Simulation summary

1. a-GaZnO (Ga:Zn = 2:1), Ga atom (bonded to 4 O; 3.61 Å from the defect) at an O vacancy holding one H (charge -1; as H on metal; the missing O was bonded to 2 Ga and 1 Zn; nearest metals Ga at 1.7 Å, Zn at 2.0 Å, Ga at 2.5 Å, Zn at 3.0 Å and Ga at 3.1 Å): LAK on r2SCAN geometries (remark: such values missed their lab check; a learned potential made the glass; metals trap two of the electrons; the sign means little, as η is near 1) ⁷¹Ga C_Q 10.8 MHz
2. a-In–Ga–Zn–O with cation ratio In:Ga:Zn = 1:1:4, Ga atom (bonded to 4 O; 3.65 Å from the defect) at an O vacancy holding one H (charge -1; as H on metal; the missing O was bonded to 1 Ga and 2 Zn; nearest metals Ga at 1.6 Å, Zn at 1.7 Å, Zn at 2.3 Å, Zn at 3.1 Å and Zn at 3.2 Å): r²SCAN (remark: such values missed their lab check; a learned potential made the glass; metals trap two of the electrons, and in HSE06 such forms are almost never as stable as charge +1) ⁷¹Ga C_Q -16.5 MHz, η (EFG) 0.44
3. a-GaZnO (Ga:Zn = 5:1), Ga atom (bonded to 5 O; to 4 O without the defect; 3.65 Å from the defect) at interstitial H (charge -1; as H on metal; nearest metals Ga at 1.5 Å, Zn at 2.0 Å, Ga at 3.0 Å, Ga at 3.3 Å and Ga at 3.3 Å): HSE06 on r2SCAN geometries (remark: such values missed their lab check; a learned potential made the glass; usually not the lowest form at this charge; includes a lasting rearrangement of the glass) ⁷¹Ga C_Q 26.4 MHz
4. a-InGaO (In:Ga = 1:5), Ga atom (bonded to 5 O at 1.88 to 2.01 Å), melt-quench model no. 5, without defects: r2SCAN with semicore states (remark: such values missed their lab check; a learned potential made the glass) ⁷¹Ga C_Q 13.9 MHz